La₃Mg in Imm2; r2SCAN; 5d orbital population per La atom (occupied states) 2.5; occupied La 5d band center relative to the Fermi level -0.93 eV; 4f orbital population per La atom (occupied states) 0.1; occupied La 4f band center relative to the Fermi level -0.60 eV
Sm₂CF₂ in P-3m1; r2SCAN; 5d orbital population per Sm atom (occupied states) 1.6; Sm 5d-band center vs. VBM (occupied states) -2.66 eV; 2p orbital population per C atom (occupied states) 3.4; C 2p-band center vs. VBM (occupied states) -0.51 eV; 2p orbital population per F atom (occupied states) 5.5; F 2p-band center vs. VBM (occupied states) -6.46 eV
Rb5Np2Cl12 in P-1; r²SCAN+U; 4p orbital population per Rb atom (occupied states) 6.0; occupied Rb 4p band center relative to the Fermi level -10.12 eV; 6d orbital population per Np atom (occupied states) 1.9; 5f orbital population per Np atom (occupied states) 3.9; occupied Np 5f band center relative to the Fermi level -1.32 eV; 3p orbital population per Cl atom (occupied states) 5.5
C₁₅H₁₀BF₂NO in P-1; r²SCAN+rVV10; 2p orbital population per O atom (occupied states) 4.6; O 2p-band center vs. VBM (occupied states) -4.78 eV; 2p orbital population per N atom (occupied states) 3.5; N 2p-band center vs. VBM (occupied states) -6.19 eV; 2p orbital population per F atom (occupied states) 5.5; F 2p-band center vs. VBM (occupied states) -4.90 eV
LiYCr₂O₈ in I-4m2; r2SCAN; 4d orbital population per Y atom (occupied states) 1.1; Y 4d-band center vs. VBM (occupied states) -2.85 eV; 3d orbital population per Cr atom (occupied states) 3.9; Cr 3d-band center vs. VBM (occupied states) -3.74 eV; 2p orbital population per O atom (occupied states) 4.7; O 2p-band center vs. VBM (occupied states) -2.11 eV
WP₃O₉ in Cc; r²SCAN+U; 5d orbital population per W atom (occupied states) 3.9; W 5d-band center vs. VBM (occupied states) -2.62 eV; 3p orbital population per P atom (occupied states) 1.0; P 3p-band center vs. VBM (occupied states) -7.58 eV; 2p orbital population per O atom (occupied states) 4.8; O 2p-band center vs. VBM (occupied states) -5.30 eV
AgAu₇In₂Bi₂ in C2/m; r2SCAN; 4d orbital population per Ag atom (occupied states) 9.9; occupied Ag 4d band center relative to the Fermi level -4.53 eV; 5d orbital population per Au atom (occupied states) 9.7; occupied Au 5d band center relative to the Fermi level -4.59 eV; 5s orbital population per In atom (occupied states) 1.4; occupied In 5s band center relative to the Fermi level -5.49 eV
CuRuO₄ in Pnc2; r²SCAN+U; 3d orbital population per Cu atom (occupied states) 9.1; occupied Cu 3d band center relative to the Fermi level -4.36 eV; 4d orbital population per Ru atom (occupied states) 5.5; occupied Ru 4d band center relative to the Fermi level -4.82 eV; 2p orbital population per O atom (occupied states) 4.8; occupied O 2p band center relative to the Fermi level -4.05 eV
Rb₂Sm₂PaTe₆ in C2/m; r²SCAN+rVV10; 5s orbital population per Te atom (occupied states) 1.7; Te 5s-band center vs. VBM (occupied states) -10.76 eV; 5p orbital population per Te atom (occupied states) 4.6; Te 5p-band center vs. VBM (occupied states) -2.37 eV
Hf₁₁N₁₂ in P-1; r2SCAN; 5d orbital population per Hf atom (occupied states) 2.3; occupied Hf 5d band center relative to the Fermi level -4.77 eV; 2p orbital population per N atom (occupied states) 4.1; occupied N 2p band center relative to the Fermi level -5.41 eV
Y₃Al₂ in P4/mbm; r2SCAN; 4d orbital population per Y atom (occupied states) 1.9; occupied Y 4d band center relative to the Fermi level -1.15 eV; 3p orbital population per Al atom (occupied states) 2.5; occupied Al 3p band center relative to the Fermi level -1.46 eV
NiCr₃O₆ in R3; r²SCAN+U; 3d orbital population per Ni atom (occupied states) 8.2; Ni 3d-band center vs. VBM (occupied states) -3.13 eV; 3d orbital population per Cr atom (occupied states) 4.0; Cr 3d-band center vs. VBM (occupied states) -2.65 eV; 2p orbital population per O atom (occupied states) 5.0; O 2p-band center vs. VBM (occupied states) -3.78 eV